Simulation summary

Calculations on an O vacancy near the interface of orthorhombic Hf<sub>0.5</sub>Zr<sub>0.5</sub>O<sub>2</sub>(100) on amorphous SiO<sub>2</sub> (5.0 Å into the amorphous SiO2 from interface 1, total charge 0, reaction: Si-Si + H2O → Si-OH + H-Si) with r²SCAN (remark: one path at one site in one model; may include a change elsewhere in the stack; not checked against measurements) yield an energy of the transition state with respect to the neutral site plus free H<sub>2</sub>O of 0.89 eV.